Co at the Σ5 (001) twist GB in fcc Ir, area per solute atom of 0.74 nm²
functional: RPBE
remark: the same calculation in r2SCAN missed its lab check
segregation energy at the most stable site, relative to a substitutional site in bulk Ir (negative = favorable segregation): -0.18 eV